Simulation summary

Within PBEsol, rhombohedral Cd2STe (R3m, no. 160) (ordered R3m structure with 38% unlike-atom pairs) is found to have a configurational energy relative to the ordered R3m structure containing 25% unlike pairs of 0.814 meV atom⁻¹. Within PET-OMAD-S (machine-learned potential), rhombohedral Mg2Hg2ZnTe5 (R3m, no. 160) (ordered R3m structure with 0% unlike-atom pairs) is found to have a configurational energy relative to the ordered R3m structure containing 25% unlike pairs of -0.565 meV atom⁻¹. rhombohedral Hg2SSe (R3m, no. 160) (ordered R3m structure with 38% unlike-atom pairs) was studied in PBEsol, where its configurational energy relative to the ordered R3m structure containing 25% unlike pairs equals 0.050 meV atom⁻¹.